DFT results

| Compound | Space group | System | Theory | Remark | κ_lat at 300 K with boundary scattering (L = 20 nm) [W/(m K)] | κ_lat at 300 K with boundary scattering (L = 100 nm) [W/(m K)] | κ_lat at 300 K with boundary scattering (L = 1000 nm) [W/(m K)] |
|---|---|---|---|---|---|---|---|
| 3C-SiC | F-43m | Te on C's site, charge +2, no free-carrier scattering, 1e20 defects/cm³ | PBEsol (partly with r2SCAN force constants) + T-matrix and Boltzmann transport | the same calculation in r2SCAN missed its lab check on dopants that give free carriers; the defect's scattering is probably a little low; may not be converged in the phonon mesh | 27.9 | 57.9 | 88.6 |